First-principles data

[r2SCAN] Si in No. 227, ordered alloy with C substituting for 1 of 16 Si atoms, neutral Si₁₅C supercell, space group F-43m (remark: good to about 1 Å³): volume change per C atom (from the pure host) = -22.2 Å³